Calculated properties

formula  system  theory  Rh Bader charge (ground state) [e]  Bader charge on core-ionised Rh, counting the hole's positive charge [e]
adsorbate-free Rh(111)  surface Rh atom (bonded to 9 Rh, and to C of the adsorbate; 0.1 Å above the adsorbate-free surface's top heavy atom; one of 3 alike) beside intact adsorbed CF, coverage 1.01 per nm²  r²SCAN on r²SCAN+rVV10 geometries  0.06  -0.07